Calculated properties

According to r2SCAN+rVV10, Rb2Ge2O3 (R-3m) has a formation energy of -1.60 eV per atom.
At the the RPA on the spins' coupling (on r2SCAN+U's orbitals) level, Fe2BiGdO6 (Pmc21) shows a lead of parallel spins by the RPA of -122 meV per magnetic atom.
According to r2SCAN, Bi3Ni2Zr2K (P3m1) has a volume of 25.4 Å³ per atom.
According to r2SCAN+D4, LaAsS (Pnma) has a volume of 23.8 Å³ per atom.
At the r2SCAN level, the (210) surface plane of ZnCu2SiSe2S2 (C2) shows a surface energy of 0.52 J/m².
According to PBEsol, SrPbZnWO6 (I-4) has a magnetic moment of 0.00 μB per atom.
According to HSEsol, Ga3AsP3H3 (Cmc21) has a volume of 17.1 Å³ per atom.
At the r2SCAN+D4 level, Ge2SeCl2 (R3m) shows a formation energy of -0.56 eV per atom.
At the HSE06 level, ordered Sr0.5Ca0.5MnBiH (P4mm) shows a calculated band gap of 0.60 eV.
At the r2SCAN level, CoNi3Si8 (I4/mmm) shows a volume of 12.7 Å³ per atom.
According to r2SCAN+rVV10, ZrN (P63/mmc) has a width of the clear window above the lowest plasmon of 0.00 eV, a width of the hyperbolic range of photon energy of 0.00 eV, a chroma C* of 16, a lightness L* of 87, a redness a* of -4 and a yellowness b* of 15.
At the r2SCAN+rVV10 level, the (010) surface of YPSe4 (P-1) shows a surface energy of 0.25 J/m².
At the r2SCAN level, Zn2CuSb2O8 (C2/m) shows a volume of 11.9 Å³ per atom.
According to r2SCAN, TaHf2ScC4 (R-3m) has a shear modulus of 182 GPa and a Young's modulus of 435 GPa.
According to r2SCAN, Co3P (P4/nmm) has a shear modulus of 115 GPa and a Young's modulus of 296 GPa.
According to AMSET (on r2SCAN's bands), GeAs2S (Pmn21) (wavelength: 670, thickness: 2500, diameter: 30, bias: 5, gap: HSE06, bands: semilocal) has a mobility of electrons in the photodiode of 346.3 cm²/(V s) and a mobility of holes in the photodiode of 148.6 cm²/(V s).
At the r2SCAN+rVV10 level, MgCdSn2P4 (I-4) shows a formation energy of -0.28 eV per atom.
According to r2SCAN+U, VCsO3 (Pbcm) has a formation energy of -2.44 eV per atom.
According to r2SCAN, Ba4Fe4O11 (I4/mmm) has a density of 6.28 g/cm³, an energy above competing phases of 23 meV/atom and a cohesive energy of 5.33 eV/atom.
According to r2SCAN, MoO2Br2 (Cm) has a density of 3.36 g/cm³ and a cohesive energy of 4.16 eV/atom.
At the r2SCAN level, the (041) surface plane of WLuB4 (Pbam) shows a work function of 4.26 eV.
According to r2SCAN, delta′-Al3Li (Pm-3m) has a formation energy of -0.08 eV per atom.
At the Meep, on r2SCAN+U with the gap of HSE06 level, V2NbO6 (Pc) shows a wire-grid extinction ratio at 193 nm of 35.7 dB and a wire-grid transmittance at 193 nm of 26 %.
At the HSE06+D3 level, ZnAs2Cl2 (R-3m) shows a calculated band gap of 2.30 eV.